Relaxed structures from a DFT study of these cases:
- a Ga vacancy with added H near the interface of Al2O3 on GaN(0001)
- a Ga vacancy near the interface of Al2O3 on GaN(0001)

They can include metastable forms and reference structures, such as a clean host or a free molecule. Learned potentials proposed many of the starting structures, and made any amorphous part.

A periodic cell (Al52Ga74H5N75O79, net moment 2 μB), relaxed in r2SCAN:
285
Lattice="11.4785 0 0 -0.4415 11.47 0 -0.3313 -0.3754 23.6772" pbc="T T T"
N 7.863 5.508 0.041
N 0.796 10.098 0.037
N 8.742 2.469 0.111
N 2.527 4.018 0.08
N 10.954 4.797 0.132
N 6.54 0.185 0.231
N 0.338 1.7 0.19
N 4.75 6.275 0.171
N 6.965 8.565 0.153
N 3.907 9.375 0.193
N 1.685 7.073 0.252
N 10.047 7.843 0.294
N 9.157 10.9 0.287
Ga 5.161 1.496 0.676
Ga 2.16 2.207 0.703
Ga 7.356 3.749 0.679
Ga 2.547 10.639 0.747
Ga 10.475 3.019 0.774
Ga 4.313 4.479 0.756
Ga 1.227 5.255 0.805
Ga 9.576 6.016 0.809
Ga 6.556 6.761 0.777
Ga 3.483 7.583 0.822
Ga 0.344 8.368 0.835
Ga 5.671 9.841 0.828
Ga 10.969 11.35 0.798
Ga 8.3 0.745 0.851
Ga 8.685 9.095 0.888
N 5.186 1.46 2.664
N 2.112 2.221 2.671
N 10.5 2.988 2.722
N 7.394 3.745 2.677
N 4.306 4.506 2.716
N 1.228 5.279 2.744
N 6.528 6.802 2.734
N 2.541 10.639 2.709
N 10.954 11.392 2.739
N 8.285 0.71 2.776
N 9.61 6.03 2.756
N 3.437 7.577 2.756
N 0.354 8.345 2.768
N 8.722 9.106 2.808
N 5.65 9.872 2.762
Ga 3.432 0.956 3.341
Ga 5.639 3.233 3.338
Ga 6.506 0.202 3.37
Ga 0.354 1.717 3.358
Ga 8.725 2.502 3.375
Ga 2.548 3.994 3.367
Ga 10.943 4.765 3.389
Ga 7.837 5.514 3.365
Ga 4.761 6.288 3.366
Ga 1.673 7.059 3.396
Ga 10.058 7.819 3.392
Ga 6.954 8.583 3.407
Ga 3.871 9.371 3.37
Ga 0.795 10.128 3.4
Ga 9.176 10.902 3.392
N 6.514 0.2 5.318
N 3.422 0.961 5.298
N 0.345 1.717 5.313
N 8.736 2.488 5.331
N 5.639 3.244 5.298
N 2.536 4.005 5.324
N 10.942 4.766 5.339
N 7.841 5.533 5.314
N 4.754 6.308 5.317
N 1.661 7.059 5.34
N 10.059 7.824 5.34
N 6.96 8.603 5.348
N 3.868 9.37 5.317
N 0.782 10.124 5.343
N 9.176 10.901 5.336
Ga 4.309 4.519 5.937
Ga 11.381 -0.06 5.972
Ga 8.283 0.699 5.966
Ga 5.184 1.468 5.95
Ga 2.101 2.222 5.978
Ga 10.506 2.984 5.983
Ga 7.401 3.755 5.959
Ga 1.221 5.283 6.002
Ga 9.607 6.034 5.96
Ga 6.524 6.812 5.959
Ga 3.425 7.584 5.964
Ga 0.345 8.335 5.982
Ga 8.739 9.112 5.965
Ga 5.631 9.887 5.963
Ga 2.552 10.65 5.956
N -0.093 -0.065 7.919
N 8.286 0.688 7.92
N 5.174 1.473 7.896
N 2.091 2.222 7.94
N 10.512 2.974 7.944
N 7.406 3.758 7.909
N 4.305 4.533 7.881
N 9.602 6.03 7.905
N 6.536 6.833 7.904
N 3.413 7.596 7.905
N 0.343 8.335 7.939
N 8.755 9.116 7.911
N 5.63 9.903 7.911
N 2.547 10.653 7.895
N 1.207 5.289 7.965
Ga 8.731 2.472 8.543
Ga 5.625 3.256 8.512
Ga 4.755 6.327 8.503
Ga 10.064 7.808 8.539
Ga 6.975 8.637 8.519
Ga 3.859 9.378 8.54
Ga 0.79 10.116 8.533
Ga 6.504 0.224 8.562
Ga 3.422 0.951 8.576
Ga 0.34 1.687 8.622
Ga 2.557 4.009 8.557
Ga 10.905 4.771 8.588
Ga 7.84 5.548 8.563
Ga 9.19 10.897 8.573
Ga 1.664 7.087 8.653
N 5.621 3.274 10.442
N 4.782 6.346 10.425
N 9.826 7.698 10.447
N 0.866 10.317 10.439
N 6.478 0.276 10.517
N 3.41 0.955 10.532
N 8.733 2.47 10.482
N 2.586 3.995 10.518
N 7.806 5.542 10.53
N 6.979 8.692 10.455
N 3.861 9.39 10.483
N 9.209 10.906 10.529
N 0.331 1.654 10.62
N 10.876 4.755 10.572
N 1.711 7.042 10.574
Ga 1.219 5.284 11.032
Ga 10.469 2.944 11.142
Ga 7.381 3.73 11.055
Ga 4.363 4.585 11.069
Ga 6.506 6.889 11.075
Ga 3.445 7.604 11.101
Ga 8.755 9.151 11.119
Ga 5.625 9.944 11.069
Ga 8.27 0.694 11.181
Ga 5.136 1.55 11.185
Ga 2.113 2.229 11.179
Ga 2.584 10.635 11.211
Ga 9.537 5.988 11.304
Ga -0.537 11.288 11.316
H 0.58 7.936 12.459
H 8.322 0.622 12.715
O 6.606 7.401 12.842
O 7.312 3.358 12.878
O 4.794 4.791 12.917
O 1.109 4.974 12.867
O 3.902 7.526 12.902
O 9.109 8.953 12.932
O 5.345 10.017 12.889
O 4.739 1.969 12.972
O 1.836 2.388 13.027
O 10.393 2.976 13.087
O -0.222 10.672 13.081
O 2.569 10.829 13.089
O 9.047 6.122 13.156
O 0.24 7.761 13.357
Al 8.162 7.672 13.676
Al 5.611 3.325 13.756
Al 0.53 3.507 13.785
Al 5.314 8.4 13.81
Al 8.725 2.899 13.891
Al 4.069 6.081 13.915
Al 0.883 6.249 14.045
Al 4.166 10.901 13.958
Al 10.566 9.223 14.1
Al 1.144 11.144 14.298
Al 2.914 2.374 14.463
O 8.656 1.33 14.762
O 2.491 6.148 14.788
O -0.295 5.171 14.87
Al 9.348 5.726 14.935
O 6.983 8.632 14.862
O 5.548 0.48 15.017
O 4.144 3.596 15.001
O 4.267 9.428 14.987
O 5.108 6.87 15.071
O 9.649 7.626 15.118
O 3.07 0.725 15.206
O 0.419 0.79 15.152
O 6.657 2.979 15.235
O 8.963 4.013 15.191
O 0.714 9.647 15.246
O 9.447 10.259 15.23
O 1.417 3.114 15.338
Al 10.152 0.517 15.378
Al 7.031 1.181 15.603
O 7.541 5.948 15.679
Al 7.964 9.651 15.956
Al 6.515 7.33 16.137
Al 7.46 4.222 16.3
Al 4.509 0.846 16.508
Al 2.46 6.499 16.523
Al 0.662 1.983 16.623
O 7.259 11.102 16.573
Al 4.344 3.959 16.729
Al -0.147 5.078 16.666
Al 4.087 9.17 16.675
O 10.35 1.466 16.839
O 0.763 6.53 16.832
O 2.607 8.224 16.851
Al 0.986 9.093 16.892
O 9.742 5.834 16.979
Al 9.62 7.619 17.031
O 7.975 8.286 17.098
O 6.155 1.45 17.218
O 3.819 2.367 17.29
O 5.922 4.523 17.376
O 3.232 5.209 17.435
O 5.339 8.062 17.362
O 10.775 8.903 17.444
O 0.044 3.566 17.512
O 3.988 10.763 17.473
O 8.515 3.826 17.782
Al 9.565 2.46 18.031
Al 7.149 0.376 18.091
O 1.523 1.385 18.11
O 1.562 9.854 18.477
Al 9.062 5.367 18.708
O 8.504 1.192 18.761
Al 3.309 2.323 18.98
O 9.697 7.234 19.017
Al 5.077 7.685 19.076
Al 10.273 9.309 19.126
Al 1.538 -0.02 19.206
Al 5.893 4.644 19.204
O 5.912 10.805 19.266
O -0.625 11.026 19.313
Al 0.319 3.478 19.391
O 2.142 3.675 19.368
O 10.719 4.973 19.438
Al 2.932 5.323 19.384
O 4.651 6.019 19.428
O 1.671 6.647 19.445
O 3.751 8.82 19.432
O 8.685 10.131 19.36
Al 4.097 10.661 19.373
O 10.573 2.206 19.503
O 3.4 0.609 19.61
Al 9.87 0.508 19.687
O 4.811 3.278 19.678
O 7.536 5.216 19.71
Al 1.947 8.452 19.656
Al -0.196 6.676 19.829
O 6.505 8.101 19.945
Al 7.118 9.694 19.873
O 0.118 8.509 20.088
O 1.584 -0.276 21.14
O 6.734 2.094 21.344
O 0.534 3.635 21.317
O 3.043 5.149 21.306
O 3.981 10.629 21.334
O 9.327 0.639 21.416
O 5.806 4.78 21.536
O 2.043 8.652 21.476
O 3.406 2.294 21.556
Al 5.242 2.948 21.564
O 8.965 3.866 21.582
O 10.782 6.322 21.563
O 7.244 9.768 21.642
Al 3.166 0.465 21.683
Al 7.603 5.14 21.658
O 8.023 6.928 21.73
O 4.832 7.651 21.747
O 10.027 9.271 21.741
Al 0.479 9.598 21.77
Al 8.349 2.142 21.902
Al 2.236 3.652 21.869
Al 10.608 4.525 21.933
Al 6.634 8.078 21.896
Al 4.479 5.905 21.989
Al 3.667 9.01 22.018
Al 9.629 7.534 22.147
Al 8.767 10.487 22.148
H -0.016 1.306 22.846
H 6.243 -0.219 22.887
H 1.353 6.724 22.909
N 3.093 0.522 23.654
N 5.261 2.877 23.651

A periodic cell (Al52Ga74H5N75O79, charge -1, net moment 1 μB), relaxed in r2SCAN:
285
Lattice="11.4785 0 0 -0.4415 11.47 0 -0.3313 -0.3754 23.6772" pbc="T T T"
N 7.798 5.469 0.039
N 0.741 10.065 0.026
N 8.685 2.43 0.117
N 2.476 3.99 0.06
N 10.893 4.771 0.082
N 6.902 8.529 0.149
N 6.484 0.149 0.226
N 0.285 1.671 0.178
N 4.69 6.244 0.176
N 1.628 7.045 0.244
N 3.842 9.336 0.176
N 9.979 7.811 0.3
N 9.096 10.869 0.279
Ga 5.103 1.457 0.672
Ga 2.109 2.181 0.688
Ga 7.301 3.714 0.681
Ga 2.488 10.603 0.742
Ga 10.426 3.001 0.751
Ga 4.255 4.445 0.753
Ga 1.162 5.223 0.774
Ga 9.522 5.975 0.793
Ga 6.502 6.725 0.776
Ga 3.423 7.55 0.824
Ga 0.283 8.336 0.827
Ga 5.609 9.807 0.816
Ga 10.913 11.32 0.784
Ga 8.245 0.71 0.853
Ga 8.625 9.066 0.888
N 5.146 1.433 2.66
N 2.076 2.198 2.659
N 10.464 2.968 2.705
N 7.355 3.72 2.675
N 4.268 4.482 2.712
N 1.189 5.256 2.721
N 9.573 6.004 2.743
N 6.491 6.778 2.731
N 2.503 10.614 2.703
N 10.916 11.369 2.726
N 8.246 0.685 2.774
N 3.399 7.554 2.753
N 0.315 8.323 2.758
N 8.681 9.084 2.805
N 5.608 9.848 2.751
Ga 3.392 0.933 3.338
Ga 0.318 1.696 3.346
Ga 5.6 3.208 3.337
Ga 6.468 0.176 3.369
Ga 8.692 2.479 3.366
Ga 2.509 3.974 3.359
Ga 10.909 4.744 3.38
Ga 7.804 5.492 3.363
Ga 4.725 6.266 3.366
Ga 1.635 7.034 3.388
Ga 10.021 7.793 3.385
Ga 6.915 8.562 3.406
Ga 3.833 9.348 3.373
Ga 0.757 10.105 3.395
Ga 9.141 10.88 3.39
N 6.493 0.184 5.316
N 3.4 0.946 5.295
N 0.327 1.704 5.302
N 8.717 2.474 5.319
N 5.617 3.229 5.295
N 2.519 3.992 5.316
N 10.929 4.754 5.327
N 7.826 5.52 5.31
N 4.737 6.294 5.314
N 1.648 7.045 5.327
N 10.043 7.81 5.328
N 6.941 8.593 5.341
N 3.851 9.356 5.317
N 0.763 10.11 5.335
N 9.158 10.89 5.328
Ga 4.291 4.508 5.94
Ga 11.365 -0.073 5.97
Ga 8.265 0.686 5.964
Ga 5.164 1.452 5.95
Ga 2.082 2.214 5.977
Ga 10.488 2.975 5.972
Ga 7.384 3.741 5.953
Ga 1.209 5.275 6.001
Ga 9.596 6.025 5.965
Ga 6.51 6.802 5.957
Ga 3.408 7.571 5.971
Ga 0.331 8.317 5.987
Ga 8.726 9.098 5.964
Ga 5.615 9.873 5.973
Ga 2.533 10.633 5.958
N -0.093 -0.067 7.915
N 8.279 0.687 7.918
N 5.165 1.464 7.894
N 2.088 2.225 7.94
N 10.505 2.973 7.927
N 7.4 3.746 7.898
N 4.306 4.533 7.884
N 9.614 6.023 7.899
N 6.543 6.834 7.895
N 3.425 7.592 7.909
N 0.358 8.324 7.925
N 8.759 9.12 7.893
N 5.632 9.9 7.919
N 2.549 10.643 7.895
N 1.221 5.292 7.956
Ga 8.731 2.469 8.542
Ga 5.621 3.247 8.506
Ga 7.848 5.541 8.544
Ga 4.769 6.329 8.514
Ga 6.994 8.636 8.528
Ga 0.787 10.097 8.53
Ga 6.501 0.223 8.572
Ga 3.412 0.942 8.573
Ga 0.329 1.694 8.609
Ga 2.557 4.018 8.57
Ga 10.929 4.768 8.578
Ga 10.071 7.814 8.593
Ga 3.864 9.371 8.555
Ga 9.187 10.892 8.569
Ga 1.677 7.09 8.689
N 5.623 3.258 10.434
N 4.85 6.345 10.436
N 0.885 10.334 10.426
N 6.479 0.29 10.533
N 3.4 0.947 10.532
N 8.739 2.467 10.484
N 2.609 4 10.536
N 7.832 5.515 10.497
N 9.998 7.78 10.454
N 7.011 8.709 10.462
N 3.89 9.393 10.504
N 9.216 10.916 10.526
N 0.318 1.693 10.603
N 10.934 4.757 10.552
N 1.81 7.029 10.594
Ga 7.386 3.731 11.032
Ga 2.105 2.238 11.149
Ga 4.393 4.59 11.059
Ga 1.258 5.315 11.088
Ga 9.605 6.086 11.11
Ga 6.586 6.895 11.06
Ga 3.517 7.595 11.135
Ga 8.859 9.105 11.074
Ga 5.663 9.943 11.063
Ga -0.077 -0.138 11.25
Ga 8.284 0.69 11.196
Ga 5.116 1.556 11.186
Ga 10.456 2.984 11.155
Ga 2.595 10.619 11.217
H 0.271 7.707 12.571
H 8.339 0.597 12.733
O 7.267 3.299 12.849
O 6.763 7.404 12.842
O 4.912 4.785 12.899
O 1.162 5.039 12.938
O 4.132 7.552 12.919
O 5.469 10.029 12.905
O 4.64 2.023 12.983
O 1.801 2.369 12.999
O 9.196 6.198 12.96
O 9.245 9.018 12.963
O -0.116 10.813 13.04
O 10.336 3.052 13.129
O 2.651 10.818 13.105
O 0.255 7.744 13.548
Al 8.298 7.718 13.656
Al 5.62 3.317 13.764
Al 0.55 3.523 13.783
Al 5.514 8.421 13.82
Al 8.636 3.013 13.942
Al 4.338 6.104 13.906
Al 10.706 9.435 14.007
Al 4.249 10.83 13.95
Al 1.665 -0.214 14.305
Al 2.992 2.378 14.346
Al 1.044 6.252 14.259
Al 9.616 5.694 14.567
O 2.785 6.131 14.725
O 8.674 1.455 14.812
O -0.285 4.949 14.826
O 7.068 8.666 14.887
O 5.536 0.5 14.999
O 4.176 3.569 14.999
O 4.372 9.374 15.004
O 8.615 4.4 15.063
O 5.45 6.74 15.111
O 3.057 0.76 15.196
O 0.446 0.86 15.155
O 9.343 7.342 15.169
O 0.733 9.742 15.228
O 9.521 10.341 15.2
O 6.671 3.011 15.257
O 1.501 3.142 15.316
Al 10.186 0.625 15.366
Al 7.009 1.237 15.618
Al 8.019 9.77 15.906
O 0.871 6.541 16.18
Al 7.356 4.316 16.444
Al 2.6 6.518 16.423
Al 6.611 7.435 16.359
Al 4.462 0.854 16.495
O 7.27 11.194 16.522
Al 0.736 2.044 16.631
Al -0.008 5.059 16.614
Al 4.222 3.905 16.727
Al 4.067 9.191 16.685
O 10.387 1.602 16.81
O 2.596 8.222 16.827
Al 0.931 9.051 16.832
O 7.582 6.083 16.986
Al 9.401 7.447 17.039
O 6.089 1.435 17.228
O 10.04 5.792 17.178
O 7.999 8.563 17.163
O 3.728 2.327 17.306
O 5.772 4.36 17.419
O 3.12 5.182 17.424
O 5.282 8.095 17.409
O 10.747 8.675 17.366
O 3.927 10.77 17.465
O 0.244 3.637 17.562
O 8.501 3.746 17.731
Al 7.086 0.344 18.075
O 1.509 1.356 18.131
Al 9.49 2.387 18.065
O 1.486 9.799 18.428
Al 8.873 5.364 18.599
O 8.465 1.112 18.758
Al 3.235 2.267 19.003
Al 10.18 9.215 19.018
O 9.514 7.237 19.065
Al 4.993 7.644 19.106
Al 1.469 -0.08 19.171
Al 5.788 4.576 19.218
O 5.859 10.743 19.233
O -0.693 10.959 19.169
O 1.509 6.597 19.304
Al 0.252 3.47 19.418
O 2.104 3.637 19.443
Al 2.823 5.304 19.375
O 4.55 5.973 19.409
O 3.654 8.777 19.428
O 8.65 10.096 19.435
Al 4.038 10.617 19.38
O 10.546 2.146 19.481
O 3.341 0.549 19.627
O 10.543 4.892 19.587
Al 1.83 8.404 19.618
Al 9.836 0.431 19.69
O 4.744 3.197 19.714
O 7.434 5.094 19.733
Al -0.375 6.632 19.821
O 6.437 8.05 19.947
Al 7.067 9.636 19.862
O 0.013 8.472 20.05
O 1.492 -0.335 21.102
O 0.466 3.575 21.326
O 2.933 5.171 21.304
O 3.908 10.57 21.329
O 9.288 0.602 21.416
O 6.664 2.013 21.363
O 1.951 8.582 21.443
O 3.331 2.244 21.566
Al 5.177 2.884 21.576
O 8.873 3.803 21.6
O 5.708 4.73 21.55
Al 7.52 5.08 21.643
O 10.729 6.329 21.584
O 7.17 9.725 21.637
Al 3.086 0.415 21.667
O 7.946 6.876 21.73
O 4.758 7.605 21.728
Al 2.171 3.623 21.837
Al 10.52 4.506 21.839
O 9.967 9.23 21.772
Al 0.389 9.541 21.755
Al 8.283 2.092 21.912
Al 6.565 8.034 21.896
Al 4.397 5.864 21.999
Al 3.576 8.953 22.001
Al 8.7 10.444 22.136
Al 9.547 7.502 22.157
H -0.068 1.282 22.834
H 6.191 -0.249 22.882
H 1.296 6.701 22.901
N 3.033 0.481 23.642
N 5.203 2.837 23.654

A periodic cell (Al52Ga74H5N75O79, charge -1, net moment 1 μB), relaxed in r2SCAN:
285
Lattice="11.4785 0 0 -0.4415 11.47 0 -0.3313 -0.3754 23.6772" pbc="T T T"
N 7.801 5.467 0.041
N 0.745 10.063 0.022
N 8.688 2.428 0.112
N 2.481 3.988 0.063
N 10.897 4.771 0.073
N 6.907 8.527 0.146
N 6.488 0.148 0.222
N 0.29 1.67 0.172
N 4.694 6.241 0.173
N 1.633 7.044 0.241
N 3.849 9.335 0.17
N 9.982 7.81 0.296
N 9.1 10.867 0.273
Ga 5.107 1.455 0.666
Ga 2.113 2.178 0.681
Ga 10.43 3.002 0.738
Ga 7.305 3.711 0.673
Ga 4.261 4.444 0.748
Ga 2.493 10.601 0.731
Ga 8.25 0.709 0.844
Ga 1.164 5.221 0.765
Ga 9.528 5.973 0.782
Ga 6.506 6.724 0.768
Ga 3.428 7.55 0.814
Ga 0.287 8.336 0.817
Ga 5.614 9.806 0.807
Ga 10.917 11.319 0.772
Ga 8.63 9.065 0.879
N 5.151 1.434 2.657
N 2.081 2.199 2.655
N 10.469 2.969 2.697
N 7.36 3.721 2.672
N 4.274 4.483 2.71
N 1.194 5.257 2.717
N 9.578 6.005 2.738
N 6.495 6.78 2.727
N 3.405 7.556 2.748
N 5.613 9.85 2.746
N 2.509 10.616 2.698
N 10.921 11.372 2.718
N 8.251 0.687 2.768
N 0.32 8.325 2.754
N 8.686 9.086 2.799
Ga 3.398 0.934 3.33
Ga 0.322 1.698 3.336
Ga 5.606 3.209 3.328
Ga 2.514 3.974 3.347
Ga 6.474 0.178 3.36
Ga 8.698 2.48 3.356
Ga 10.913 4.744 3.368
Ga 7.809 5.493 3.351
Ga 4.73 6.267 3.355
Ga 1.64 7.036 3.376
Ga 10.025 7.795 3.371
Ga 6.919 8.565 3.394
Ga 3.839 9.351 3.361
Ga 0.762 10.109 3.382
Ga 9.147 10.883 3.378
N 6.5 0.188 5.31
N 3.406 0.952 5.29
N 0.333 1.71 5.295
N 8.725 2.478 5.312
N 5.624 3.233 5.289
N 2.525 3.994 5.309
N 10.933 4.756 5.32
N 7.831 5.524 5.302
N 4.743 6.298 5.308
N 1.654 7.049 5.323
N 10.047 7.815 5.319
N 6.945 8.597 5.333
N 3.856 9.361 5.311
N 0.769 10.12 5.326
N 9.165 10.897 5.319
Ga 5.171 1.457 5.942
Ga 7.392 3.745 5.943
Ga 4.298 4.51 5.929
Ga 6.518 6.807 5.946
Ga 8.729 9.107 5.949
Ga 2.539 10.64 5.948
Ga 11.369 -0.064 5.961
Ga 8.273 0.692 5.956
Ga 2.087 2.216 5.97
Ga 10.493 2.977 5.966
Ga 1.213 5.272 5.978
Ga 9.601 6.029 5.95
Ga 3.419 7.576 5.95
Ga 0.333 8.328 5.96
Ga 5.622 9.878 5.962
N -0.087 -0.055 7.908
N 8.289 0.694 7.91
N 5.173 1.472 7.887
N 2.092 2.234 7.937
N 10.514 2.981 7.924
N 7.41 3.755 7.888
N 4.311 4.539 7.876
N 1.228 5.293 7.946
N 9.62 6.031 7.886
N 6.546 6.842 7.887
N 3.433 7.596 7.902
N 0.363 8.338 7.907
N 8.762 9.131 7.88
N 5.636 9.904 7.91
N 2.555 10.654 7.889
Ga 8.739 2.476 8.539
Ga 5.633 3.255 8.498
Ga 7.853 5.549 8.535
Ga 4.78 6.329 8.501
Ga 7 8.645 8.521
Ga 3.871 9.386 8.546
Ga 0.791 10.117 8.518
Ga 6.51 0.23 8.56
Ga 3.421 0.956 8.568
Ga 0.335 1.702 8.619
Ga 2.568 4.019 8.562
Ga 10.926 4.774 8.575
Ga 1.679 7.087 8.572
Ga 10.066 7.825 8.562
Ga 9.194 10.901 8.569
N 5.636 3.278 10.423
N 4.821 6.36 10.429
N 10.04 7.801 10.425
N 0.894 10.337 10.416
N 6.492 0.294 10.515
N 3.411 0.977 10.524
N 8.746 2.48 10.478
N 2.61 4.04 10.531
N 10.931 4.772 10.547
N 7.837 5.542 10.483
N 7.026 8.713 10.451
N 3.889 9.411 10.497
N 9.231 10.926 10.521
N 0.331 1.706 10.615
N 1.788 7.046 10.565
H 1.05 7.68 10.892
Ga 7.402 3.752 11.033
Ga 4.406 4.593 11.073
Ga 1.234 5.272 11.125
Ga 9.616 6.119 11.125
Ga 6.584 6.906 11.059
Ga 8.88 9.114 11.087
Ga 5.682 9.955 11.064
Ga 8.296 0.698 11.191
Ga 5.144 1.566 11.179
Ga 2.117 2.26 11.167
Ga 10.458 2.991 11.172
Ga 3.566 7.635 11.151
Ga 2.6 10.657 11.22
Ga -0.063 -0.139 11.269
H 8.328 0.606 12.726
O 7.283 3.331 12.843
O 6.725 7.418 12.835
O 4.899 4.791 12.904
O 9.145 6.198 12.936
O 4.096 7.548 12.929
O 9.207 9.018 12.948
O 5.45 10.028 12.894
O 4.706 2.006 12.956
O 1.825 2.441 13.01
O 1.156 5.089 12.956
O -0.096 10.779 13.034
O 10.34 3.086 13.123
O 2.655 10.85 13.09
Al 8.262 7.727 13.659
Al 5.632 3.313 13.759
Al 0.546 3.574 13.809
O 0.12 7.733 13.779
Al 5.493 8.429 13.836
Al 4.308 6.099 13.931
Al 4.244 10.852 13.945
Al 8.635 3.03 13.959
Al 10.783 9.312 13.962
Al 1.665 -0.208 14.314
Al 0.996 6.351 14.284
Al 2.947 2.41 14.412
Al 9.629 5.72 14.532
O 2.759 6.138 14.748
O 8.695 1.454 14.795
O -0.293 4.952 14.844
O 7.037 8.691 14.888
O 5.552 0.494 14.999
O 4.189 3.568 14.998
O 4.345 9.384 14.991
O 0.44 0.905 15.104
O 8.626 4.424 15.065
O 5.448 6.746 15.107
O 3.068 0.779 15.19
O 6.699 3.006 15.242
O 9.203 7.297 15.192
O 9.553 10.299 15.184
Al 10.196 0.583 15.345
O 0.809 9.821 15.286
O 1.496 3.162 15.351
Al 7.031 1.228 15.612
Al 8.042 9.762 15.895
O 0.876 6.489 16.291
Al 7.377 4.317 16.447
Al 6.624 7.436 16.363
Al 4.48 0.845 16.492
Al 2.591 6.489 16.455
O 7.302 11.197 16.514
Al 0.713 2.022 16.633
Al -0.036 5.037 16.632
Al 4.241 3.893 16.733
Al 4.057 9.181 16.675
O 10.388 1.524 16.823
O 2.605 8.198 16.849
Al 0.943 9.044 16.834
O 7.56 6.075 17.041
Al 9.393 7.444 17.04
O 6.105 1.426 17.22
O 10.024 5.792 17.205
O 7.995 8.567 17.168
O 3.741 2.315 17.299
O 5.791 4.332 17.418
O 3.151 5.159 17.444
O 5.285 8.097 17.402
O 10.749 8.663 17.362
O 3.931 10.762 17.46
O 0.176 3.595 17.57
O 8.515 3.731 17.73
Al 7.107 0.339 18.068
O 1.52 1.344 18.12
Al 9.519 2.376 18.058
O 1.499 9.787 18.441
Al 8.855 5.364 18.597
O 8.472 1.115 18.766
Al 3.224 2.256 18.986
Al 10.185 9.202 19.016
O 9.517 7.244 19.087
Al 5.001 7.639 19.096
Al 1.474 -0.092 19.167
Al 5.792 4.568 19.211
O 5.868 10.739 19.223
O -0.685 10.946 19.173
O 1.522 6.585 19.325
Al 0.247 3.458 19.428
O 2.094 3.626 19.433
Al 2.834 5.289 19.378
O 4.562 5.97 19.419
O 3.668 8.771 19.442
O 8.657 10.091 19.44
Al 4.046 10.612 19.371
O 10.555 2.128 19.494
O 3.347 0.545 19.627
O 10.546 4.883 19.614
Al 1.841 8.392 19.619
Al 9.841 0.42 19.688
O 4.735 3.198 19.711
O 7.433 5.079 19.741
Al -0.367 6.628 19.822
O 6.442 8.042 19.945
Al 7.072 9.628 19.852
O 0.023 8.467 20.055
O 1.057 11.132 21.104
O 0.472 3.562 21.335
O 2.942 5.155 21.305
O 3.919 10.572 21.329
O 9.29 0.596 21.417
O 6.662 2.007 21.364
O 1.959 8.578 21.447
O 3.336 2.239 21.572
Al 5.175 2.881 21.568
O 8.874 3.797 21.603
O 5.712 4.72 21.56
Al 7.521 5.071 21.641
O 10.742 6.331 21.591
O 7.172 9.719 21.632
Al 3.093 0.411 21.658
O 7.95 6.867 21.732
O 4.766 7.599 21.735
Al 0.394 9.535 21.744
Al 2.176 3.613 21.84
Al 10.523 4.506 21.818
O 9.971 9.227 21.773
Al 8.285 2.086 21.903
Al 6.57 8.028 21.888
Al 4.403 5.859 21.992
Al 3.586 8.951 21.989
Al 9.551 7.499 22.148
Al 8.701 10.438 22.128
H -0.061 1.282 22.827
H 6.193 -0.249 22.878
H 1.299 6.702 22.898
N 3.038 0.479 23.64
N 5.207 2.834 23.656
